Pb3Sn2SeTe4 (space group R-3m) | PET-OMat-S (machine-learned potential) | atomic volume: 33.3 Å³/atom